Computed values

ScGe3O6H3 (space group R3m), at 3 GPa by DFT-r2SCAN -> electron effective mass m* 0.76 m_e
C20H17ClN2O4 (space group P1, No. 1), at a pressure of 4 GPa by optB88-vdW (remark: doubtful) -> electron effective mass m* 4.53 m_e
C2F6Br5SeTa (space group Cmc21) by rVV10 (remark: doubtful) -> electron effective mass m* 2.96 m_e
Pb2SSe (space group P4mm, No. 99) by r2SCAN+rVV10 -> electron effective mass m* 0.19 m_e